Simulation summary

Task: estimate the r²SCAN+rVV10 result for the (11-20) surface of ZnInAsSe (R3m).
Answer: surface energy 0.57 J/m²

Task: estimate the DFT (r2SCAN) result for MnPd₅Zn₂ (100) (No. 139).
Answer: surface energy 1.56 J/m²

Task: estimate the DFT (r2SCAN) result for the (0001) surface of Ti5Ga2C3 (R-3m).
Answer: surface energy 2.22 J/m²

Task: estimate the DFT (r2SCAN) result for the (110) surface of Ti6PtIn (Pm-3).
Answer: surface energy 1.96 J/m²

Task: estimate the r²SCAN+rVV10 result for α-SnS (011) (No. 62).
Answer: surface energy 0.41 J/m²

Task: estimate the DFT (r2SCAN) result for the (011) surface of Mg2RhH4 (Immm).
Answer: surface energy 0.33 J/m²

Task: estimate the DFT (r2SCAN) result for YMoFe₁₁ (101) (No. 44).
Answer: surface energy 2.22 J/m²

Q: What does DFT (r2SCAN) give for ZrCrMn (001) (No. 6)?
A: The surface energy is 1.90 J/m².

Task: estimate the DFT-PBEsol result for Sm₃Co₂Ge₃ (041) (No. 63) (spin polarization neglected).
Answer: surface energy 1.10 J/m²

Q: What does r²SCAN+rVV10 give for Hf₅Te₄ (120) (No. 87)?
A: The surface energy is 0.93 J/m².

Q: What does r²SCAN+rVV10 give for Rb₃Hg₄Bi₂ (310) (No. 12)?
A: The surface energy is 0.36 J/m².

Task: estimate the DFT (r2SCAN) result for TaReSi (231) (No. 46).
Answer: surface energy 2.26 J/m²

Task: estimate the r²SCAN+rVV10 result for CuSbSe (201) (No. 62).
Answer: surface energy 0.50 J/m²

Task: estimate the DFT (r2SCAN) result for the (101) surface of Ta6Mo5Fe (Immm).
Answer: surface energy 3.12 J/m²

Q: What does DFT (r2SCAN) give for Th₃Pd₂Ge₄ (001) (No. 12)?
A: The surface energy is 1.22 J/m².

Task: estimate the DFT (r2SCAN) result for MnPd₅ (112̄0) (No. 189).
Answer: surface energy 1.57 J/m²

Task: estimate the DFT (r2SCAN) result for Ti₅Fe₃ (031) (No. 71).
Answer: surface energy 2.23 J/m²

Task: estimate the DFT (r2SCAN) result for Sr₂Ta₂O₇ (010) (No. 63).
Answer: surface energy 0.55 J/m²

Q: What does DFT (r2SCAN) give for Ta₃Nb₂B₆ (151) (No. 65)?
A: The surface energy is 3.16 J/m².

Task: estimate the r²SCAN+rVV10 result for Sn₂SeS (011) (No. 26).
Answer: surface energy 0.38 J/m²

Q: What does DFT (r2SCAN) give for SrCa(O₂)₂ (001) (No. 123)?
A: The surface energy is 0.27 J/m².

Q: What does DFT (r2SCAN) give for Nb₂B₃ (111) (No. 63)?
A: The surface energy is 2.69 J/m².

Task: estimate the DFT-PBEsol result for Nb₃Ni₃C (211) (No. 227) (spin polarization neglected).
Answer: surface energy 2.68 J/m²

Task: estimate the r²SCAN+rVV10 result for BaCdS₂ (100) (No. 62).
Answer: surface energy 0.75 J/m²